Simulation summary

r2SCAN run on CuMnNaSe2 (Cm) finished: largest local magnetic moment (spin contribution) = 4.267 μ_B
MS-B86bl run on spinel GeNi2O4 finished: largest local magnetic moment (spin contribution) = 1.652 μ_B; vs experimental value: ordered moment 2.2 μB (cubic, for Ni, 4.2 K)
HSE06 run on Cl10K4ORe2 (Fmmm) (remark: not the ground state; doubtful: differences from other cells or methods may come from unequal k-meshes, smearings or other settings) finished: largest local magnetic moment (spin contribution) = 0.497 μ_B
r2SCAN run on MgMn2O6Sn (R3) finished: largest local magnetic moment (spin contribution) = 4.092 μ_B
r2SCAN run on BaMnAs2O8 (C2/m) (remark: not the ground state) finished: largest local magnetic moment (spin contribution) = 2.595 μ_B
TASK run on AsCrSe (P213) finished: largest local magnetic moment (spin contribution) = 3.430 μ_B
HSE12 run on Cl2IV (Cmcm) finished: largest local magnetic moment (spin contribution) = 1.930 μ_B
HSE06 run on Cl6MnTlV (P312), (11-20) surface, 12.6 Å thin film finished: largest local magnetic moment (spin contribution) = 4.605 μ_B
r2SCAN run on GdNaSe2 (R-3m), (11-20) surface, 6.2 Å thin film finished: largest local magnetic moment (spin contribution) = 7.020 μ_B
PBEsol run on VTl2F4 (I4/mmm) (remark: doubtful) finished: largest local magnetic moment (spin contribution) = 2.315 μ_B
HSE12 run on Ba4Bi3FeO12 (Im-3m), neutral oxygen-site vacancy (next to 2 Bi), 40-atom supercell finished: largest local magnetic moment (spin contribution) = 4.152 μ_B
HSE03 run on Mn7PdN2 (P4/mmm), S substituting for N, 1 in 8 finished: largest local magnetic moment (spin contribution) = 4.176 μ_B
r2SCAN+rVV10 run on trirutile NiO6Ta2, (100) surface, 4.7 Å thin film finished: largest local magnetic moment (spin contribution) = 1.665 μ_B
LDA+SOC run on Cs2NaMnH6 (P-3m1) finished: largest local magnetic moment (spin contribution) = 2.074 μ_B, maximum absolute m_orb over all atomic sites = 0.080 μ_B
PBEsol run on AuCoNa2O4 (Amm2), (010) surface, 3.6 Å thin film (remark: not the ground state) finished: largest local magnetic moment (spin contribution) = 1.453 μ_B
r2SCAN run on DyK3O8V2 (P-3m1) (remark: not the ground state) finished: largest local magnetic moment (spin contribution) = 4.902 μ_B